[r2SCAN on r2SCAN+rVV10 geometries] amorphous silicon oxycarbide with 9% C and no H (modelled as Si42C10O64), reaction Si-O + H2O → Si-OH + H-O of one molecule with one Si-O bond, at one 1.63 Å bond picked as typical, with the attacked Si bonded to 4 O, and the leaving O to 2 Si at an angle of 134° to the bond (remark: not checked against measurements; the glass is a bond-switching model): initial-state energy (molecule next to the bond) referenced to the free gas and the bare glass = 0.05 eV
[ωB97M-V//r2SCAN+rVV10] (0001) surface of β-Si3N4 with 6.0 NH2 nm⁻² and 6.0 NH nm⁻², etch step (*N)2(*NH)SiF + HCOOH(g) → (*N)2SiF(OCHO)···*NH2 (HCOOH adding across the Si-N back bond (to *NH)), surface unit cell of 1.50 nm² (remark: r2SCAN+rVV10 missed its lab check on barriers; a lower path may exist): activation energy Ea, referenced to the adsorbed state = 1.10 eV, ETS − E_separated reactants = 0.48 eV, barrier for the reverse step, starting from an intermediate = 0.13 eV
[PBEsol on HSE06 geometries] rutile (TiO2), Fe_{Ti}, charge 0, spin 2, about D2h symmetry, nucleus: Ti with 6 O at 1.93 to 1.99 Å, 2.9 Å from the atom with the most spin, mean of 2 alike (remark: hardly checked against measurements for such a metal): ⁴⁷Ti isotropic hyperfine coupling constant = -2.27 MHz, A_dip(⁴⁷Ti) (A∥ = A_iso + 2A_dip) = -0.36 MHz
[transition-state theory on optB88-vdW//r2SCAN+rVV10] a-Al2O3 (7.2 OH/nm²), reaction [C4H9O3P]H* + MoOCl4 → [C4H9O3P]MoOCl3* + HCl at a full inhibitor layer of butylphosphonic acid (bound by BuPO3H2 + OH* → PC4H10O3* + H2O; 5.4 per nm²), less one molecule per cell,, 1.11 nm² slab cell, gas phase at 10 Pa (remark: not checked against measurements; one patch of a glass that a learned potential made; the reference layer relaxed to a lower form; the slab has a lower form; with estimated vibrations): Arrhenius activation energy for reaction from the adsorbed state (400 °C) = 1.04 eV, log10 of the forward rate constant from the adsorbed state (s⁻¹) at 400 °C = 4.2, log10 of the fraction of impinging molecules that react at 400 °C = -5.2
[HSE06] HfO2 in Pca21, interstitial H next to interstitial H, charge +1, spin 1/2, about C1 symmetry, nucleus: H with 1 O at 0.97 Å and 2 Hf at 2.44 to 2.45 Å, part of the defect, 2.9 Å from the atom with the most spin (remark: this charge is never the stable one; the electron may be partly the host's own): ¹H HFC Axx (principal value of smallest magnitude) = -1.84 MHz, ¹H A-tensor principal component of second-largest magnitude = -2.28 MHz, ¹H principal hyperfine coupling constant (largest in magnitude) = 4.08 MHz
[r2SCAN+rVV10] Si(100)-(2×1), with one H on each dimer atom, band of the bend of CH bonded to two C and Hf (mixed with the rock of CH3 bonded to N; the 2nd highest in wavenumber of 6 such; one mode per cell) at the reacting site after the step Si-H* + HfCp(NMe2)3 → Si-Hf(C5H5)(NMe2)2* + HNMe2, 1.2 nm² cell (remark: the product may have lower forms): relative weight of the specified vibration in the band = 65 %
[RPBE ΔSCF on r2SCAN+rVV10 geometries] bare Ru(0001), surface Ru atom (bonded to H and 9 Ru; level with the adsorbate-free surface's top heavy atom; one of 7 alike) beside the adsorbed product of the step SiH2* → SiH* + H* (earlier: SiH4 dissociates at its bond to H, then the fragment gives H to the face), coverage 0.99 per nm² (remark: its lab check passed, but had no case like this; one H had left the Si atom beforehand, which the equation doesn't show; the product may have lower forms): Ru 3d5/2 core-electron binding energy (CEBE) from EF on a scale anchored to one measured line = 279.70 eV, ΔBE(Ru 3d5/2) vs. the substrate peak = -0.30 eV
[r2SCAN on r2SCAN+rVV10 geometries] clean TiN(100) slab, Cl atom (bonded to Si, and to Ti of the surface; Cl-Si 2.47 Å, Cl-surface Ti 2.43 Å; one of 3 alike) of intact adsorbed Si2Cl6, surface coverage 0.86 nm⁻² (remark: partly dissociated, with a bond stretched by over 18%): atoms-in-molecules (AIM) charge on Cl in the ground state = -0.67 e, Bader charge of Cl with the core hole (hole charge included) = -0.04 e, Bader electrons gained by the adsorbate upon core-hole creation (overestimates the charge transfer) = 0.56, difference between the highest and lowest initial-state Cl 2p3/2 shifts of like atoms = 0.25 eV
[HSE06] Nb on W's site beside N on Se's site in free-standing monolayer 2H-WSe2 (remark: not checked against measurements): E_bind (isolated defects minus complex) for neutral pair from neutral constituents = 0.28 eV
[HSE06 (partly with r2SCAN force constants) + T-matrix and Boltzmann transport] 4H-SiC, In_{C}, polytype 4H, C h-site, defect charge +1, spin 2S = 2, no carrier-phonon scattering, N_def = 1×10²⁰ cm⁻³ (remark: the same calculation in r2SCAN missed its lab check on dopants that give free carriers; leaves out scattering by the defect's spin or reorientation; from a small supercell, whose images affect the defect strongly): avg. phonon-defect scattering rate (ΔM only, f = 2 THz) = 1.2 ns⁻¹, avg. phonon-defect scattering rate (ΔM only, f = 3 THz) = 9.6 ns⁻¹, avg. phonon-defect scattering rate (ΔM only, f = 4 THz) = 66 ns⁻¹, avg. phonon-defect scattering rate (ΔM only, f = 6 THz) = 320 ns⁻¹, avg. phonon-defect scattering rate (ΔM only, f = 8 THz) = 81 ns⁻¹, avg. phonon-defect scattering rate (ΔM only, f = 12 THz) = 74 ns⁻¹
[r2SCAN] amorphous In-Ga-Zn oxide (In:Ga:Zn = 1:3:6), Zn atom (bonded to 4 O; 3.42 Å from the defect) at an O vacancy holding one H (charge +1; as H on metal; the missing O was bonded to 2 Ga and 2 Zn; nearest metals Ga at 1.9 Å, Zn at 2.1 Å, Zn at 2.5 Å, Ga at 3.0 Å and Zn at 3.1 Å) (remark: such values missed their lab check; a learned potential made the glass): ⁶⁷Zn quadrupolar coupling constant C_Q = 21.4 MHz, quadrupolar asymmetry parameter ηQ = 0.88
[r2SCAN+rVV10] amorphous SiO2 of low density, one Kr atom, at one cell's lowest site, centred 3.5 Å from the nearest atom of the undisturbed glass, closest contact Kr to O 3.50 Å (remark: not checked against measurements; the glass is a bond-switching model): solution energy E_sol (gas-phase reference, negative = bound) = -0.33 eV, zero-point energy correction to the solution energy = 0.01 eV